With LAK, we obtain for SrIrGe3 in I4mm (r2SCAN structure) an a-axis ρ₀λ figure of merit in the constant-mean-free-path approximation of 24.3 ×10⁻¹⁶ Ω m², a c-axis ρ₀λ figure of merit in the constant-mean-free-path approximation of 14.1 ×10⁻¹⁶ Ω m² and a ρ×λ figure of merit (constant mean free path, from the isotropic average of the conductivity tensor) of 19.6 ×10⁻¹⁶ Ω m².